First-principles data

compound, symmetry, case, method, remark, result
tetragonal SrTiO3, I4/mcm, "F on O's site next to a vacancy of Ti, charge -3, on the O site with 2 Ti at 1.96 Å and 4 Sr at 2.67 to 2.85 Å", r2SCAN, such values missed their lab check, "ΔEB(O 1s) relative to the perfect crystal (initial state, mean of 4 atoms 2.3 Å from the defect centre) -0.55 eV; ΔEB(O 1s) w.r.t. perfect bulk (initial-state approx., 1 atom, 3.1 Å from defect center) -0.49 eV; initial-state O 1s ΔBE referenced to the defect-free host (1 atom, distance to defect center 3.4 Å, algebraic minimum over 2 nonequivalent sites at that distance) -0.01 eV; average initial-state O 1s core-level shift (CLS, binding-energy scale) from pristine bulk for 2 atoms in the shell 3.4 Å from the defect center, higher in value of the shell's 2 environments 0.07 eV; ΔEB(O 1s) w.r.t. perfect bulk (initial-state approx., 1 atom, 3.5 Å from defect center) -0.01 eV"
monoclinic Ga2O3, -, "defect pair of substitutional Li on the Ga site and a Li interstitial defect (Li_{Ga}–Li_{i}), Ga site (6 × O, 1.94–2.08 Å), q = -1", r2SCAN, such values missed their lab check, "ΔEB(O 1s) relative to the perfect crystal (initial state, mean of 2 atoms 1.8 Å from the defect centre) -1.13 eV; ΔEB(O 1s) w.r.t. perfect bulk (initial-state approx., 1 atom, 1.9 Å from defect center) -0.82 eV; initial-state O 1s ΔBE referenced to the defect-free host (1 atom, distance to defect center 2.5 Å, algebraic minimum over 2 nonequivalent sites at that distance) -1.39 eV; average initial-state O 1s core-level shift (CLS, binding-energy scale) from pristine bulk for 2 atoms in the shell 2.5 Å from the defect center, higher in value of the shell's 2 environments -0.93 eV; ΔEB(O 1s) w.r.t. perfect bulk (initial-state approx., 1 atom, 3.0 Å from defect center) -0.01 eV; ΔEB(O 1s) w.r.t. perfect bulk (initial-state approx., 1 atom, 4.1 Å from defect center) -0.31 eV"